Calculated properties

Q: What does r²SCAN+rVV10 give for a 5-atom In cluster on Si(111), with one CH3 on each top Si atom (unreacted with the surface) (remark: this method missed its lab check; the flat form isn't level)?
A: The energy difference between heaped or upright and flat-lying structures (former minus latter) is -0.07 eV.

Task: estimate the r²SCAN+rVV10 result for a 5-atom Fe cluster on TiN(111), with a full layer of NH in the places of the next N (unreacted with the surface) (remark: this method missed its lab check; rests on an intact structure that is metastable against reacting with the surface; its magnetic state differs between methods; an idealized termination; the flat form isn't level).
Answer: energy difference between heaped or upright and flat-lying structures (former minus latter) -2.35 eV

Q: What does r²SCAN+rVV10 give for the Zn_5 cluster on Mo(110) with a 1/2 ML (2×1) O overlayer in threefold hollows (adsorbed without reacting with the surface) (remark: this method missed its lab check; a larger cell may hold a lower, longer shape; the flat form isn't level)?
A: The energy difference between heaped or upright and flat-lying structures (former minus latter) is 0.25 eV.

Q: What does PBEsol give for a 5-atom Mn cluster on β-Si$_3$N$_4$(10-10) with 4.5 NH$_2$ and 4.5 NH per nm² (adsorbed without reacting with the surface) (remark: the same calculation in r2SCAN+rVV10 missed its lab check; the flat form isn't level)?
A: The energy difference between heaped or upright and flat-lying structures (former minus latter) is -0.99 eV.

Q: What does r²SCAN+rVV10 give for a 3-atom Re cluster on bare wurtzite ZnO(10-10) (unreacted with the surface) (remark: this method missed its lab check; rests on an intact structure that is metastable against reacting with the surface; the flat form may be barely stable, or a saddle)?
A: The energy difference between heaped or upright and flat-lying structures (former minus latter) is 0.19 eV.

Task: estimate the RPBE result for 6-atom Mg cluster on the Ta(110) surface (adsorbed without reacting with the surface) (remark: the same calculation in r2SCAN+rVV10 missed its lab check; a larger cell may hold a lower, longer shape).
Answer: energy difference between heaped or upright and flat-lying structures (former minus latter) 0.76 eV

Q: What does PBEsol give for a 4-atom Sb cluster on Ru(0001) covered by a full monolayer of H in fcc hollow sites (adsorbed without reacting with the surface) (remark: the same calculation in r2SCAN+rVV10 missed its lab check)?
A: The energy difference between heaped or upright and flat-lying structures (former minus latter) is 1.88 eV.

Task: estimate the rev-vdW-DF2 result for a 4-atom Sn cluster on monolayer 1T-HfS2 (unreacted with the surface) (remark: the same calculation in r2SCAN+rVV10 missed its lab check).
Answer: energy difference between heaped or upright and flat-lying structures (former minus latter) 1.00 eV

Task: estimate the HSE06+D3(BJ)//r²SCAN+rVV10 result for a 4-atom Bi cluster on bare InP(110) (unreacted with the surface) (remark: the same calculation in r2SCAN+rVV10 missed its lab check).
Answer: energy difference between heaped or upright and flat-lying structures (former minus latter) 0.54 eV

Q: What does PBEsol give for the Sn_4 cluster on W(110) with a 1/2 ML (2×1) O overlayer in threefold hollows (adsorbed without reacting with the surface) (remark: the same calculation in r2SCAN+rVV10 missed its lab check; a larger cell may hold a lower, longer shape; the flat form isn't level)?
A: The energy difference between heaped or upright and flat-lying structures (former minus latter) is 0.43 eV.